Calculated properties

Crystal	Symmetry	System	Functional	Result
Pd<sub>3</sub>NiSi<sub>2</sub>	P-4m2	-	r²SCAN	polarization-averaged intraband plasma energy 6.405 eV; ab-plane unscreened plasma frequency 6.846 eV; Drude plasma energy ħω_p along the c axis 5.418 eV; ρ × λ (directional average) 9.346 10⁻¹⁶ Ω m²; bulk resistivity × MFP, basal plane 7.811 10⁻¹⁶ Ω m²; (ρλ)_c 15.40 10⁻¹⁶ Ω m²
Cs<sub>4</sub>PI	R-3m	-	PBEsol	elastic tensor component C<sub>44</sub> 3.88 GPa; Poisson's ratio (Voigt–Reuss–Hill average) 0.317; v<sub>L</sub> (polycrystal) 1.915 km/s; v<sub>t</sub> (polycrystal) 0.992 km/s; Debye characteristic temperature from elastic data 87.65 K
Fr<sub>2</sub>CdTe<sub>2</sub>	Ibam	-	PET-MAD-S 1.6 (machine-learned potential)	formation energy -1.01 eV atom⁻¹
SiHF3	Cmc21	at 3 GPa	SevenNet-0+D3(BJ) (machine-learned potential)	cell volume per atom 10.6 Å³ per atom
tetragonal calcium tungsten oxide	-	-	LC-ωPBE+SOC	computed band gap 11.35 eV
Ti3AuN	Pm-3m	+1% (001) biaxial strain	HSE06	magnetization M 0.25 μB/atom
SrPtMg2Si	I4mm	-	r²SCAN	D(E) averaged from about 0.2 eV below to about 0.2 eV above E<sub>F</sub> 0.362 states/eV per atom; polarization-averaged intraband plasma energy 4.501 eV; ab-plane unscreened plasma frequency 3.303 eV; Drude plasma energy ħω_p along the c axis 6.243 eV; ρ × λ (directional average) 18.42 10⁻¹⁶ Ω m²; bulk resistivity × MFP, basal plane 29.33 10⁻¹⁶ Ω m²
ordered IrPTe<sub>0.25</sub>S<sub>0.75</sub>	R3	-	r2SCAN+D3(BJ)-ATM	cell volume per atom 16.0 Å³ per atom